First-principles data

Pt3GeSe5 [Cm] by r2SCAN+rVV10 -> formation enthalpy -0.47 eV per atom